MgSn2TeO6 [Fm-3m]
functional: TPSS
electron effective mass m*: 0.49 m0

AlB7N8 [Cmm2, No. 35]
functional: PBE+D3(BJ)
remark: doubtful
electron effective mass m*: 0.79 m0

GeO4Ti [P-42_1m, No. 113], under biaxial strain of -1.6% in the (001) plane
functional: DFT (PBE)
electron effective mass m*: 1.46 m0

ordered InGa0.5Al0.5S3 [R3, No. 146]
functional: RPBE
electron effective mass m*: 0.08 m0

S2SeZn3 [P31m, No. 157]
functional: DFT-LDA
electron effective mass m*: 0.14 m0

Ge3Si3N8 [Pm], +0.5% uniaxial strain along [001]
functional: PBEsol+D3(BJ)
electron effective mass m*: 0.37 m0

strontium magnesium tetrafluoride [P4/mmm, No. 123]
functional: DFT (PBE)
electron effective mass m*: 0.52 m0

Li2Co3NbO8 [P63mc], -1.2% uniaxial strain along [11-20]
functional: DFT (PBE)
remark: doubtful
electron effective mass m*: 4.41 m0

perovskite SrTaNO2 [I4/mcm]
functional: DFT (r2SCAN)
electron effective mass m*: 0.48 m0

dolomite-type MgCdC2O6 [R-3], +5.4% shear strain between [1-100] and [0001]
functional: WC
electron effective mass m*: 0.91 m0

ordered Mg0.5Hg0.5Se0.5Te0.5 [P3m1, No. 156]
functional: DFT (PBE)
remark: doubtful: the gap is so narrow that the bands may be inverted
electron effective mass m*: 0.04 m0

1T-stannic selenide [P-3m1, No. 164], sheared by +3.6% between the [1-100] and [0001] axes
functional: DFT-LDA
remark: doubtful
electron effective mass m*: 0.29 m0
lab value: SnSe2 (P-3m1): electron mass 0.4 m_e (single crystal, effective mass, n-type, uncertainty 0.2)

ordered Ga0.5Al0.5As0.5P0.5 [Cm, No. 8], uniaxially strained by +3% along [100], zero transverse strain
functional: DFT (PBEsol)
remark: doubtful
electron effective mass m*: 0.13 m0

ordered HfS1.2Se0.8 [Cm, No. 8], under biaxial strain of -3% in the (001) plane
functional: rev-vdW-DF2
remark: doubtful: the gap is so narrow that the bands may be inverted
electron effective mass m*: 0.38 m0

CoKO2 [Cmme, No. 67], under biaxial strain of +2% in the (110) plane
functional: DFT (PBEsol)
remark: doubtful
electron effective mass m*: 2.89 m0

BiSb5Te9, free-standing 2D crystal, in-plane uniaxial ε = -1%, ⊥ shortest lattice translation
functional: DFT (PBE)
electron effective mass m*: 0.10 m0